Calculated properties

compound  symmetry  system  theory  remark  result
[CoCl3(OH)]2- (solvent: water)  -  tetrahedral, quartet  ωB97M-V/SMD//B3LYP-D4 with no outer waters  -  minimum cobalt–chlorine Wiberg bond index 0.29; WBI_max(Co–Cl) 0.30; bond order between cobalt and coordinated OH⁻ from Wiberg analysis 0.33
cation-codoped polar orthorhombic HfO2 containing Ga (12.5% of cation sites) and Nb (12.5% of cation sites)  -  stress-free, one quasi-random Hf24Ga4Nb4O64 cell  PBEsol  -  mean static relative permittivity at constant strain 26.2; εa at fixed strain (static, long axis) 21.1; static dielectric constant along b at fixed strain 29.5; static dielectric constant along the polar c axis at fixed strain 28.1
beta-trisilicon tetranitride  P6_3/m  Si-site Ti (Ti_Si)  r2SCAN with HSE06 band edges  such peaks were too low in GaN; this method missed its lab check on levels  luminescence band maximum for radiative capture of a hole by the defect with charge -1 3.15 eV
the Σ77 (8-23)[11-2] symmetric tilt grain boundary in CsCl-type IrAl  -  -  PBEsol + Landauer transport  the same calculation in r2SCAN missed its lab check on pure metals' clean boundaries; may not be converged  AR 5.50 fΩ m²; average probability of electron reflection 64.5 %; G/A (Landauer) 0.1172 ×10¹⁵ S/m²
dissociative (e,2e) reaction of gas-phase AsFBr2 leading to neutral AsFBr and the Br⁺ ion  -  -  B2GP-PLYP-D3(BJ)//ωB97X-D3(BJ)  not checked against measurements  Eth (thermochemical, 0 K) 14.34 eV
overlayer of CH3C on Al-terminated Al3Ta(110)  -  1.4 nm² cell  rev-vdW-DF2  not checked against measurements; lies above a mixture of thinner and denser layers in rev-vdW-DF2  average formation energy per adsorbed species at 5.0 per square nanometre, relative to CH4 and H2 in the gas phase 2.19 eV
dissociation of adsorbed H2 into 2 H adatoms on Rh(111) with CO preadsorbed at 9.9 nm⁻²  -  1.01 nm² cell  RPBE//rev-vdW-DF2  -  ETS − E(separately adsorbed products) 0.73 eV; transition-state level on the energy profile, with the gas-phase reactant as zero 0.43 eV; TS energy shift, covered minus clean surface, gas-referenced 0.62 eV
W  Im-3m  step along [1-11] on the (110) surface, unreconstructed, one layer high, from the vicinal (4 3 -1) surface with terraces 9.0 Å wide, for the W atom with 8 neighbours within 3.28 Å  PBEsol  -  outward displacement from the bulk position normal to the vicinal surface -0.19 Å; average change from bulk in the lengths of bonds to neighboring atoms -2.7 %; centre of the occupied d band (εd − EF) -2.25 eV
initially bare Si0.5Ge0.5(100), with buckled dimers (p(2×2)), after adsorbing 9.8 F per nm²  -  1.23 nm² cell  r2SCAN+rVV10  a rebuilt layer, which a real surface needn't reach; one random arrangement of the alloy  mean q_Bader(Si) before modification, lifted surface Si bonded to 3 added F atoms 0.12 e; average Bader charge after modification on lifted surface Si bonded to 3 added F 2.65 e
the gas-phase dissociation InF3(NHMe2)⁻ → InF3⁻ + HNMe2  -  -  ωB97M-V//ωB97X-D3(BJ)  not checked against measurements  fragmentation energy at 0 K 0.41 eV
180° (100) wall between ferroelectric domains of Pca21 orthorhombic ZrO2  -  with the tetragonal pattern kept and the polar layers shifted by half a cell, at -2% biaxial strain across the polar axis  r2SCAN+rVV10  -  d_mean(Zr) inside a domain 2.143 Å; mean bond length of Zr at the wall 2.203 Å; ⟨d(Zr)⟩, saddle point of wall motion 2.187 Å
normal-density amorphous SiO2 generated by bond switching  -  one CO2 molecule, at one cell's bottleneck, in a ring of 7 Si and 7 O atoms, centred 2.04 Å from the nearest atom of the undisturbed glass, closest contact C to O 2.38 Å, at the transition state  r2SCAN+rVV10  the glass is a bond-switching model  ω_harm of the guest (highest mode, fixed host) 2410 1/cm; harmonic vibrational frequency of the guest's 2nd highest mode with the glass atoms frozen 1350 1/cm; 3rd highest harmonic frequency from the guest-only partial Hessian 640 1/cm; 4th highest harmonic vibrational wavenumber of the guest in the rigid glass 610 1/cm; 5th highest harmonic vibrational wavenumber of the guest in the rigid glass 270 1/cm; 6th highest harmonic vibrational wavenumber of the guest in the rigid glass 260 1/cm